Simulation summary

| Compound | Symmetry | Theory | Remark | ΔH_mix relative to AgHg2InS4 (I-42m) and AgHg2InSe4 (I-42m) [meV per atom] |
|---|---|---|---|---|
| AgHg2InSe2S2 | Fmm2 | SCAN | doubtful: it includes the strain energy of another functional's geometry | 4.193 |
| AgHg2InSeS3 | Cm, monoclinic | hybrid DFT (HSE06) | doubtful: it includes the strain energy of another functional's geometry | 2.813 |